Calculated properties

HSE06 predicts that the (1 0 0) face of YbAu2Si2 (ytterbium gold silicide) (#139) (6.4 Å film) has a calculated band gap of 0.00 eV.

r²SCANh predicts that Ce2S3O (#224) has a calculated band gap of 1.64 eV.

sX-LDA gives the ordered MgSe0.5Te0.5(11-20) surface (#166) (10.0 Å film) a calculated band gap of 0.65 eV.

HSE12 gives the InB4Sb5(1 0 0) surface (#44) (7.5 Å film) a calculated band gap of 1.15 eV.